[r2SCAN meta-GGA] substitutional S on the Al site at the Σ3 (112)[1-10] symmetric tilt grain boundary of CsCl-type IrAl, 0.88 nm² per solute atom (remark: not checked against measurements): min E_seg vs. substitutional solute in bulk IrAl (E_seg < 0: segregation favored) = -1.79 eV